Task: estimate the PBEsol on HSE06 geometries result for a native zirconium interstitial in monoclinic ZrO2 (charge +1, spin 1/2, about C1 symmetry, nucleus: Zr with 7 O at 2.06 to 2.33 Å and 1 Zr at 2.57 Å, 2.57 Å from the atom with the most spin) (remark: not checked against measurements).
Answer: quadrupole interaction constant eQV_zz/h for zirconium-91 44.0 MHz